Calculated properties

## nitrided SiO2 on Si(001), Si dangling bond (backed by three Si, a model of the Pb1 centre) near the interface, 0.6 Å into the Si from interface 2
HSE06 results
remark: one site in one model; one charge is only metastable; this method failed its lab check
thermodynamic transition level ε(+1/0) relative to the Si valence band maximum: -0.12 eV
trap level depth E_c − E_t for the +1/0 transition, relative to E_c of silicon: 1.24 eV
(+1/0) charge transition level above the VBM of amorphous SiO2: 3.65 eV
(+1/0) charge transition level below the CBM of amorphous SiO2: 3.82 eV